With PBEsol+DMFT at 600 K, we obtain for GaCrV2O6 (R3) (double counting: following, kelvin: 600) a magnetic-ion contribution to the states at the poorer edge of that gap of 56 %.